Computed values

According to r²SCAN, CdTe (F-43m) (in shear on (110) along [001], other stresses relaxed) has a length of the most stretched Cd–Te bond at 0% shear strain of 2.838 Å, a length of the most stretched Cd–Te bond at 1.4% shear strain of 2.842 Å, a length of the most stretched Cd–Te bond at 3.5% shear strain of 2.848 Å, a length of the most stretched Cd–Te bond at 7% shear strain of 2.860 Å, a length of the most stretched Cd–Te bond at 10.5% shear strain of 2.872 Å and a length of the most stretched Cd–Te bond at 14% shear strain of 2.885 Å.